GaBaNaF$_{6}$ [P312], neutral oxygen interstitial, relative to the pure elements, supercell of 27 atoms / DFT (r2SCAN) / defect formation energy 2.36 eV
Y$_{4}$LaSe$_{5}$ [R$\bar{3}$m], neutral nitrogen interstitial, relative to the pure elements, supercell of 30 atoms / DFT (PBEsol) / defect formation energy -0.98 eV
Ni$_{4}$Co$_{2}$Hf$_{3}$Si$_{6}$ [C2/m], neutral silicon-on-cobalt antisite, relative to the pure elements, supercell of 45 atoms / DFT (r2SCAN) / defect formation energy 1.64 eV
Sn$_{2}$CuCo [P$\bar{6}$m2], neutral tin-on-copper antisite, relative to the pure elements, supercell of 32 atoms / DFT-LDA (remark: doubtful: it includes the strain energy of another functional's geometry) / defect formation energy 0.39 eV